Computed values

rubidium lithium nickel nitride (RbLi6Ni2N3) (R-3m) | r²SCAN | magnetization M 0.0 μB/atom
NiTiB6N6F6 (P312) | r2SCAN+rVV10 (remark: the magnetic order is undecided) | magnetization M 0.1 μB/atom
Sr3LaMo3O12 (P-1) | r2SCAN+U | ρ 5.92 g/cm^3 | energy above the lowest-energy combination of other phases 29 meV atom⁻¹
B9Br3HN9Sb2 (C2) | r2SCAN+rVV10 | ρ 3.38 g/cm^3 | energy above the lowest-energy combination of other phases 51 meV atom⁻¹ | cohesive energy per atom 5.79 eV per atom
Co-Ni-Ir compound Co4NiIr5 (P2/m) | r²SCAN | ρ 16.29 g/cm^3 | cohesive energy per atom 5.86 eV per atom | density of states at the Fermi energy 0.953 per eV per atom
lithium ruthenium oxide (LiRuO3) (R3c) | HSE | ΔE_f -1.3 eV per atom
(10-10) beryllium carbide surface (P6_3mc) | r²SCAN | surface formation energy 1.7 J/m2
(111) C4GeMn8Pr4Si3 surface (Pmm2) | r²SCAN | surface formation energy 1.6 J/m2